First-principles data

EAM (force field) gives Ta8 W1 (I4/mmm) a lowest optical phonon at the zone centre (negative if imaginary) of 68.16 cm⁻¹.